DFT results

Within HSE06 on r2SCAN geometries, an O atom (bonded to 2 In and 1 Zn; 2.77 Å from the defect) at an O vacancy holding one H (charge -1; as H on metal; the missing O was bonded to 2 In and 2 Zn; nearest metals Zn at 1.8 Å, Zn at 1.9 Å, In at 2.1 Å, In at 2.5 Å and Zn at 3.6 Å) in amorphous InGaZnO_x (In/Ga/Zn molar ratio 4/2/3) (remark: such values missed their lab check; a learned potential made the glass; it may ionize in a larger cell; metals trap two of the electrons, and in HSE06 such forms are almost never as stable as charge +1; the sign means little, as η is near 1) is found to have a ¹⁷O quadrupole coupling constant (C_Q) of -5.97 MHz. Within LAK on r2SCAN geometries, an O atom (bonded to 1 In, 1 Ga and 2 Zn; 2.88 Å from the defect) at an O vacancy holding one H (charge +1; as H on metal; the missing O was bonded to 1 In, 1 Ga and 2 Zn; nearest metals Zn at 2.0 Å, Zn at 2.0 Å, In at 2.2 Å, Ga at 2.5 Å and Zn at 3.4 Å) in amorphous In-Ga-Zn oxide (In:Ga:Zn = 1:1:2) (remark: such values missed their lab check; a learned potential made the glass) is found to have a ¹⁷O quadrupole coupling constant (C_Q) of -2.58 MHz.